Calculated properties

compound	space group	case	theory	theoretical largest eigenvalue gap in the neighborhood of the Fermi level [eV]	largest single-site spin moment (m_max) [μ_B]
Rb3KZn2Ge2	Pm	neutral H interstitial, 32-atom cell	DD-r²SCANH	0.559	0.028